DFT results

formula; system; theory; distance from the Ba atom to its nearest neighbour, O (charge 0) [Å]; displacement of the Ba atom from the lattice site (charge 0) [Å]; distance from the Ba atom to its nearest neighbour, O (charge -1) [Å]; displacement of the Ba atom from the lattice site (charge -1) [Å]; distance from the Ba atom to its nearest neighbour, O (charge -2) [Å]; displacement of the Ba atom from the lattice site (charge -2) [Å]
zircon (ZrSiO4); point defect Ba_Zr; DD-RSH-CAM; 2.40; 0.07; 2.40; 0.07; 2.41; 0.00